Computed values

silica, silicon recoil atom, α-quartz structure, PKA coordinated by 4 O, 180-atom supercell, T = 0 K, recoil direction ~3° from [0001] and 42° from the direction to a bonded neighbor, impact parameter 0.9 Å to the O atom 4.3 Å ahead, single trajectory at a PKA energy of 46.9 eV by HSE06 on r2SCAN geometries (remark: not checked against measurements) => stored energy of the relaxed damage 18.04 eV